Simulation summary

| compound | symmetry | system | theory | result |
|---|---|---|---|---|
| Ba2La2Se5 | Cmcm, no. 63 | - | r2SCAN+rVV10, harmonic | frequency of the lowest-lying optic mode at the Brillouin-zone centre (r²SCAN, imaginary taken as negative) 17 cm⁻¹; highest optical phonon frequency at the Gamma point calculated with r2SCAN without LO/TO splitting 198 cm⁻¹; ω_min at cell-doubling q-points (r2SCAN, negative if imaginary) 13 cm⁻¹; wavenumber of the largest imaginary mode at the r²SCAN level (written as negative, 0 if absent) 0 cm⁻¹; maximum phonon frequency (dispersion-corrected r2SCAN) 205 cm⁻¹; ⟨ωph⟩ (r2SCAN) 109 cm⁻¹ |
| CuHgTeI | Pna21, no. 33 | element: Cu | r2SCAN, harmonic | frequency of the lowest-lying optic mode at the Brillouin-zone centre (r²SCAN, imaginary taken as negative) 13 cm⁻¹; highest optical phonon frequency at the Gamma point calculated with r2SCAN without LO/TO splitting 185 cm⁻¹; ω_min at cell-doubling q-points (r2SCAN, negative if imaginary) 15 cm⁻¹; wavenumber of the largest imaginary mode at the r²SCAN level (written as negative, 0 if absent) 0 cm⁻¹; highest r2SCAN phonon frequency 186 cm⁻¹; ⟨ωph⟩ (r2SCAN) 90 cm⁻¹ |